First-principles data

According to GW (G₀W₀@r2SCAN), rhombohedral Sc₃AlO₆ in No. 148 has a calculated band gap of 7.27 eV.
At the r2SCAN with spin–orbit coupling level, tetragonal Tl₂BeSiTe₄ in No. 121 shows a hole-band spin splitting of 5 meV, a conduction-band spin splitting of 9 meV and a spin-splitting coefficient α for conduction electrons of 0.28 eV Å.
According to r2SCAN, RbPtSi in Cmce has a bandwidth of hyperbolic dispersion of 0.22 eV and an average interband ε₂ between 800 and 2500 nm of 22.
According to r2SCAN, Mn3CoAsP3 in Pm has a net magnetization of 0.00 Bohr magnetons per atom.
According to HSE06, monoclinic C₁₈H₃₈N₄O₇ in No. 5 has a calculated band gap of 6.36 eV.
At the r2SCAN+U level, ilmenite-type ZnMnO₃ shows an n-type DOS effective mass of 4.7 mₑ, a CB effective density of states at 300 K of 2.5e+20 per cm³, a separation between the lowest conduction band and the next one of the same spin of 0.26 eV, an exchange splitting between the conduction band minima of the two spin channels of 0.76 eV, a hole effective mass mh* of 2.9 mₑ and a DOS effective mass m*_DOS (holes) of 5.8 mₑ.
According to r2SCAN+rVV10, monoclinic CaSn₃Se₄ in No. 6 has an elastic stiffness C11 of 61.8 GPa, an elastic stiffness C12 of 40.3 GPa, an elastic stiffness C13 of 15.8 GPa, an elastic stiffness C22 of 83.0 GPa, an elastic stiffness C23 of 12.4 GPa and an elastic stiffness C33 of 83.1 GPa.
According to r2SCAN+rVV10, orthorhombic Na₂Se·5H₂O in No. 63 has an in-plane electron effective mass of 0.38 mₑ, an n-type DOS effective mass of 0.40 mₑ, a CB effective density of states at 300 K of 6.3e+18 per cm³, an energy difference between the first and second conduction bands of 1.56 eV, a hole effective mass mh* of 4.7 mₑ and an in-plane mh* of 3.3 mₑ.